DFT results

rhombohedral In6AlP6Sb [R3m], V_P⁰ center (site 3 of 6), 42-atom cell by r²SCAN+rVV10 (remark: doubtful) => net spin moment of the cell 0.085 μB, largest spin moment on one atom 0.013 μB